DFT results

With B3LYP-D4/C-PCM with 12 explicit outer waters, we obtain for [Zn(C6H4N3)(H2O)5]⁺ dissolved in water (octahedral, singlet, ligand bound by 1 ring N; ligand, in any protonation state: benzotriazole) a mean coordination bond length ⟨Zn–N(ring)⟩ of 2.156 Å, a ⟨r(Zn–OH2)⟩ of 2.157 Å, a number of H-bonds donated by the solute to the outer waters of 10 and a number of solute–outer water hydrogen bonds with the solute as acceptor of 7.